DFT results

crystal & system & theory & remark & quadrupole coupling C_Q of ¹⁷O [MHz] & field-gradient asymmetry η \\
\hline
amorphous In-Ga-Zn oxide (In:Ga:Zn = 2:1:1) & O atom (bonded to 3 In and 1 Ga; 3.45 Å from the defect) at an O vacancy (charge +2; the missing O was bonded to 1 In, 2 Ga and 1 Zn; nearest metals In at 1.9 Å, Ga at 2.2 Å, Zn at 2.2 Å, Ga at 2.3 Å and Zn at 2.9 Å) & r2SCAN & such values missed their lab check; a learned potential made the glass & -2.00 & 0.74 \\
InGaZnO₄ quenched into the amorphous state at 3 K ps⁻¹ & O atom (bonded to 2 In and 2 Zn; 2.79 Å from the defect) at an O vacancy holding two H (charge 0; as two H on metals; the missing O was bonded to 2 In and 2 Zn; nearest metals In at 2.0 Å, Zn at 2.0 Å, Zn at 2.2 Å, In at 2.7 Å and Ga at 3.3 Å) & r2SCAN & such values missed their lab check; a learned potential made the glass & 2.47 & 0.48 \\